Computed values

1. Li2SrAsH [Cmcm], (100) surface, 4.2 Å film: DFT-LDA (remark: doubtful: it includes the strain energy of another functional's geometry) surface energy per unit area 0.75 J m-2
2. MoSi7C8 [I-4m2, #119], neutral vacant C site (next to 1 Mo and 3 Si), 32-atom cell: DFT (r2SCAN) mean outward relaxation of the nearest neighbours around the defect -0.115 Å, maximum host-atom displacement Δr_max 0.466 Å